Simulation summary

According to transition-state theory on HSE06-D3(BJ)//r²SCAN+rVV10, the reaction GeH3CH3(g) → GeH2CH3* + H* (dissociative adsorption) at the two atoms of one dimer (bare Si and bare Si) on otherwise Cl-saturated Si(001)(2×1) (2.36 nm² supercell) (remark: r2SCAN+rVV10 missed its lab check on barriers) has a log10(rate/s⁻¹) per free site from the gas at 1 Torr, 1000 °C of 4.3, a log10 k (s⁻¹) for barrier crossing from the adsorbed state, 400 °C of 10.8, a log10 k (s⁻¹) for barrier crossing from the adsorbed state, 600 °C of 11.2, a log10 k (s⁻¹) for barrier crossing from the adsorbed state, 800 °C of 11.5 and a log10 k (s⁻¹) for barrier crossing from the adsorbed state, 1000 °C of 11.7. According to transition-state theory on HSE06-D3(BJ)//r²SCAN+rVV10, the etch step (*O)2SiF2 + H2O(g) → (*O)SiF2(OH) + *OH (H2O breaking the Si-O back bond) on α-quartz SiO2(0001) with 9.7 geminal silanols per nm² (1.44 nm² cell) (remark: r2SCAN+rVV10 missed its lab check on barriers) has a log10(rate/s⁻¹) per free site, from the gas at 1 Torr and 250 °C of -5.8, a log10(rate/s⁻¹) per free site, from the gas at 1 Torr and 600 °C of -2.7, a log10 k (k in s⁻¹) at 25 °C, starting from the adsorbed state of -11.7, a log10 k (k in s⁻¹) at 250 °C, starting from the adsorbed state of -1.8 and a log10 k (k in s⁻¹) at 600 °C, starting from the adsorbed state of 3.5.